## hydrogen interstitial (H_i) in a-InGaZnO4 quenched at a rate of 270 K/ps
HSE06 (relaxed in HSE06) + transition-state theory with r²SCAN prefactors results
remark: a learned potential made the glass; the activation energy is too high, to judge by measurements
standard deviation over samples of the activation energy of the defect's diffusivity (charge +1, 100 to 400 °C): 0.21 eV